Simulation summary

harmonic transition-state theory on rev-vdW-DF2 predicts that the dissociation of adsorbed NH2 into adsorbed NH and H on the Co/Si-terminated CoSi2(110) surface (remark: this method missed its lab check on barriers) has a log10(k1/s⁻¹), forward step, T = 200 °C of 2.5, a log10(k1/s⁻¹), forward step, T = 300 °C of 4.4, a log10(k1/s⁻¹), forward step, T = 400 °C of 5.7 and a lg(k_rev/s⁻¹) at 300 °C, site-normalised, unit coverages of 4.1.